According to r2SCAN+rVV10, P-3m1 La2O3(0001) on Im-3m W(111) (remark: this method missed its lab check) has a normal component of the film's electronic dielectric tensor of 4.42.

At the r2SCAN+rVV10 level, a Pnma SrZrO3(010)/Fm-3m Al(100) stack (remark: this method missed its lab check) shows a normal component of the film's electronic dielectric tensor of 4.31.

At the r2SCAN+rVV10 level, a P-3m1 Mg(OH)2(0001)/Im-3m Fe(110) stack (remark: this method missed its lab check) shows a normal component of the film's electronic dielectric tensor of 2.56.

At the r2SCAN+rVV10 level, a Pca21 HfO2(100)/I4/mmm WSi2(001) stack (remark: this method missed its lab check) shows a normal component of the film's electronic dielectric tensor of 4.63.

At the r2SCAN+rVV10 level, a P4/nmm BiOCl(001)/P63/mmc Ti(10-11) stack (remark: this method missed its lab check) shows a normal component of the film's electronic dielectric tensor of 4.76.

According to r2SCAN+rVV10, P31c Si3N4(10-10) on Fm-3m NiSi2(110), which rearranged (remark: this method missed its lab check) has a normal component of the film's electronic dielectric tensor of 4.07.

According to r2SCAN+rVV10, a R-3m YOF(0001)/monolayer WS2 stack (remark: this method missed its lab check) has a normal component of the film's electronic dielectric tensor of 3.11.

At the r2SCAN+rVV10 level, P4/nmm LaOF(100) on Pm-3m NiAl(110) (remark: this method missed its lab check) shows a normal component of the film's electronic dielectric tensor of 3.55.

At the r2SCAN+rVV10 level, P21/c HfO2(10-1) on Pnma NiSi(011) (remark: this method missed its lab check) shows a normal component of the film's electronic dielectric tensor of 4.43.

At the r2SCAN+rVV10 level, Aea2 Si2CN4(100) on Fm-3m Pd(111) (remark: this method missed its lab check) shows a normal component of the film's electronic dielectric tensor of 2.89.

According to r2SCAN+rVV10, Pnma CaZrO3(100) on Pm-3m FeCo(110) (remark: this method missed its lab check) has a normal component of the film's electronic dielectric tensor of 4.32.

According to r2SCAN+rVV10, a Fm-3m CaF2(111)/P-6m2 WN(0001) stack (remark: this method missed its lab check) has a normal component of the film's electronic dielectric tensor of 2.21.